Calculated properties

1. PaZrI4 (Cm): r2SCAN+rVV10 nearest neighbours (Zr–I) 2.94 Å, nearest neighbours (Pa–I) 3.07 Å
2. YAg3Ga3 (P21/m): DFT-r2SCAN nearest neighbours (Ag–Ga) 2.62 Å, nearest neighbours (Ga–Ga) 2.72 Å, nearest neighbours (Ag–Ag) 2.82 Å, nearest neighbours (Y–Ga) 3.02 Å
3. NbScTi (P4/nmm): DFT-r2SCAN nearest neighbours (Ti–Nb) 2.82 Å, nearest neighbours (Sc–Ti) 3.04 Å
4. KMn₅S₈ (P-1): DFT-r2SCAN nearest neighbours (Mn–S) 2.31 Å, nearest neighbours (K–S) 3.22 Å
5. AsCu₅ (P-62m): DFT-r2SCAN nearest neighbours (Cu–Cu) 2.56 Å, nearest neighbours (Cu–As) 2.57 Å
6. Ge₃La₃Zn (Imm2): DFT-r2SCAN nearest neighbours (Zn–Ge) 2.44 Å, nearest neighbours (Ge–Ge) 2.60 Å, nearest neighbours (La–Ge) 3.17 Å, nearest neighbours (La–Zn) 3.18 Å
7. AlNiZn₂ (Pmmn): DFT-r2SCAN nearest neighbours (Ni–Al) 2.51 Å, nearest neighbours (Zn–Zn) 2.57 Å
8. Ta3Mo13 (Amm2): DFT-r2SCAN nearest neighbours (Mo–Mo) 2.72 Å, nearest neighbours (Ta–Mo) 2.75 Å
9. AgAl₂Ba (Cmcm): DFT-r2SCAN nearest neighbours (Ag–Al) 2.62 Å, nearest neighbours (Ba–Ag) 3.44 Å
10. F₇Na₂Re (C2/c): DFT-r2SCAN nearest neighbours (Re–F) 1.94 Å, nearest neighbours (Na–F) 2.32 Å
11. BaGa₃Mg₂ (Cmcm): DFT-r2SCAN nearest neighbours (Ga–Ga) 2.53 Å, nearest neighbours (Mg–Ga) 2.77 Å, nearest neighbours (Ba–Ga) 3.33 Å
12. HfNTa₂ (P4/nmm): DFT-r2SCAN nearest neighbours (Ta–N) 2.13 Å, nearest neighbours (Hf–N) 2.18 Å, nearest neighbours (Ta–Ta) 2.80 Å
13. GaLaNiRh (R3m): DFT-r2SCAN nearest neighbours (Ni–Ga) 2.50 Å, nearest neighbours (Rh–Ga) 2.51 Å, nearest neighbours (La–Ni) 2.83 Å
14. C₁₃H₁₃Cl₃CuN₄O₂ (P-1): r2SCAN+rVV10 nearest neighbours (O–H) 0.97 Å, nearest neighbours (N–H) 1.04 Å, nearest neighbours (C–H) 1.08 Å, nearest neighbours (C–N) 1.33 Å, nearest neighbours (C–C) 1.38 Å, nearest neighbours (Cu–N) 2.02 Å
15. AlCu₃Zr₂ (P6₃/mmc): DFT-r2SCAN nearest neighbours (Cu–Cu) 2.53 Å, nearest neighbours (Cu–Al) 2.54 Å, nearest neighbours (Zr–Cu) 2.91 Å
16. C₁₆H₁₆N₂O₂S₂ (C2/c): r2SCAN+rVV10 nearest neighbours (C–H) 1.08 Å, nearest neighbours (C–O) 1.21 Å, nearest neighbours (C–N) 1.35 Å, nearest neighbours (C–C) 1.39 Å, nearest neighbours (C–S) 1.84 Å
17. MgRh₄Sc₃ (R-3m): DFT-r2SCAN nearest neighbours (Sc–Rh) 2.70 Å, nearest neighbours (Mg–Rh) 2.76 Å
18. C₄KO₁₂Tl₃ (R32): DFT-r2SCAN nearest neighbours (C–O) 1.27 Å, nearest neighbours (Tl–O) 2.37 Å, nearest neighbours (K–O) 2.66 Å
19. I₃RbYb (Pnma): r2SCAN+rVV10 nearest neighbours (Yb–I) 3.03 Å, nearest neighbours (Rb–I) 3.73 Å
20. CuGaLa₂Se₅ (Cmc2₁): r2SCAN+rVV10 nearest neighbours (Cu–Se) 2.33 Å, nearest neighbours (Ga–Se) 2.38 Å, nearest neighbours (La–Se) 2.98 Å
21. IrMo₃Ta₆ (P2₁/m): DFT-r2SCAN nearest neighbours (Ta–Mo) 2.73 Å, nearest neighbours (Ta–Ir) 2.77 Å, nearest neighbours (Ta–Ta) 2.79 Å
22. EuAt₂·2H₂O (C2/c): DFT-r2SCAN nearest neighbours (O–H) 0.98 Å, nearest neighbours (Eu–O) 2.71 Å, nearest neighbours (H–At) 2.71 Å
23. Au₂In₄Y (P2₁/m): DFT-r2SCAN nearest neighbours (Au–In) 2.80 Å, nearest neighbours (Y–In) 3.26 Å
24. CaLaNpO₆ (P-31c): DFT-r2SCAN nearest neighbours (Np–O) 2.01 Å, nearest neighbours (Ca–O) 2.32 Å, nearest neighbours (La–O) 2.46 Å